First-principles data

## Na4Si3Ge (Pmm2, #25), +1% biaxial strain in the (010) plane
PBEsol results
volume: 24 Å³ per atom

## BaLaCuS2Se (Cmcm, #63)
BLYP results
remark: doubtful: it includes the strain energy of another functional's geometry
energy of formation: -1.8 eV per atom

## ZnAl2SnN4 (P1, #1)
r²SCAN+D3(BJ) results
theoretical band gap: 1.0 eV

## CdZn4O5 (Immm)
r2SCAN results
mean electron mass: 0.19 electron masses

## UNi2P2O10 (P-1)
r2SCAN results
volume: 12 Å³ per atom

## CS14 (R-3m), at 1.5 GPa
rVV10 results
lowest optical phonon at the zone centre (negative if imaginary): 37.36 cm⁻¹

## CO2 (Pbcn), at 1.5 GPa
LDA results
mean electron mass: 0.84 electron masses

## CaZn2O3 (Immm, #71)
RPA@r²SCAN results
energy of formation: -2.1 eV per atom